{"compound": "the reaction Pt(PF3)* → Pt* + PF3* on Si-terminated PtSi(011) (axes b < a < c) precovered with 12.7 Pt per nm²", "system": "1.58 nm² cell", "method": "harmonic transition-state theory on rev-vdW-DF2", "remark": "this method missed its lab check on clean surfaces' barriers; the surface itself rearranges; the layer rearranges into a lower form than its reference; an adsorbed state may be short-lived; the layer has a lower arrangement that the search missed; the barrier may be far too high, as the path may not begin at the reactant's lowest pose; counts from the reactant's rearranged layer; the top may be too high, as its layer is in a higher form than the reactant's; the layer is metastable; only an estimate, as no saddle converged", "base-10 logarithm of the forward reaction rate constant in s⁻¹ at 200 °C": 5.3, "base-10 logarithm of the forward reaction rate constant in s⁻¹ at 300 °C": 6.5, "base-10 logarithm of the forward reaction rate constant in s⁻¹ at 400 °C": 7.3}